Computed values

Within HSE06, SnSc2As in No. 166 is found to have a volume of 23 Å³/atom. Within rVV10, TiHf2S6 in No. 12 is found to have a volume of 22 Å³/atom. AgCs in No. 221 was studied in PBEsol, where its volume equals 40 Å³/atom. Within SG4, PbZnAsSb in No. 9 is found to have a volume of 29 Å³/atom.